Computed values

1. Ag9Cu9Al17In (space group R3m): DFT (r2SCAN) a-axis lattice constant 8.605 Å, cell length c 25.82 Å
2. FeGe2 (space group I4/mcm): DFT (r2SCAN) a-axis lattice constant 5.929 Å, cell length c 4.910 Å [experimental value: a = 5.9, c = 4.94 Å (tetragonal)]
3. Pt2PdNi4 (space group R3m): DFT (r2SCAN) a-axis lattice constant 2.668 Å, cell length c 44.28 Å, volumetric mass density 13.35 g/cm3, average nearest-neighbor distance 2.543 Å, minimum interatomic distance 2.461 Å
4. Sr2Cr3As2O2 (space group C2), Si replacing As, on 1 of 8 sublattice sites: DFT (PBEsol) a-axis lattice constant 5.584 Å, lattice parameter b 5.584 Å, cell length c 9.603 Å, average of the 4 shortest interatomic distances from the doping site 2.433 Å, volume change per atom -0.565 %